Task: estimate the mBEEF result for In(Zn) in ZnTiNb2O8 (space group P2) (site fraction 1/4).
Answer: cell spin magnetic moment 1 Bohr magnetons and max. atomic spin moment ms 0.163 Bohr magnetons